Computed values

We ran DFT-PBEsol on As on the Se site (AsSe) in sphalerite-type cadmium selenide (1 of 16 replaced) and found that its energy of substitution is 2.00 eV. When a Sn atom occupying an Al lattice site (site 2 of 2) in InGaAl₂O₆ (space group R3, #146) (1 in 8) is calculated with DFT-PBE, the unit-cell edge length a is 5.127 Å, the lattice parameter c is 13.92 Å, the average distance from the dopant site to its 6 nearest neighbors is 2.111 Å and the ΔV<sub>atom</sub>/V<sub>atom</sub> is 4.318 %. When a sheet of CrGaS2Br2 (space group Pmm2) (1 layer) is calculated with hybrid DFT (HSE06), the net magnetization is 0.50 μB/atom. We ran DFT-PBE on Pd on the Ni site (PdNi) (site 3 of 3) in PtNi<sub>3</sub>Si<sub>4</sub> (space group Pm) (Pd doping level: 16.7%) and found that its density of states N(E) averaged over approximately E<sub>F</sub> ± 0.4 eV is 0.313 states/eV per atom.